ScAlN2 (P3m1, #156) by r²SCAN → ΔE_f -1.71 eV per atom
Ga2AlAs3 (I-4m2, #119), +2.25% uniaxial strain along [100], other dimensions held by PBE0 → computed minimum direct band gap 2.035 eV
B2NP (P3m1, #156), +1.5% biaxial strain in the (0001) plane by GGA-PBEsol → unit cell dimension a 2.919 Å, lattice constant c 4.840 Å, density 3.096 g/cm³, mean distance to the closest neighbouring atom 1.700 Å, shortest center-to-vertex distance in the P coordination polyhedron 1.860 Å, maximum first-shell P–neighbour separation r_max 1.970 Å
Al4Sb3As (P-43m, #215) by GGA-PBEsol (remark: doubtful) → static k value 13.2